DFT results

With r2SCAN+rVV10, we obtain for the band of the O-H stretch of weakly hydrogen-bonded OH bonded to Si (the higher in wavenumber of 2 such; 3 modes per cell) at the reacting site before the step O-H* + Si(nPr)(OMe)3 → O-Si(nPr)(OMe)2* + MeOH on α-cristobalite SiO$_2$(101) slab bearing 4.9 single silanols (≡Si-OH) per square nanometer of surface (simulation cell of 1.6 nm²) (remark: such values missed their lab check in r2SCAN+rVV10) a mean harmonic wavenumber weighted by IR intensity of 3773 1/cm and a harmonic frequency with H replaced by D of 2747 1/cm.